Q: What does scalar-relativistic MP2 give for an isolated pair of neutral Ba and Au atoms (lowest electronic state found, spin-unrestricted) (remark: unlike r2SCAN's)?
A: The net number of unpaired spins (0.45 Å apart) is 1.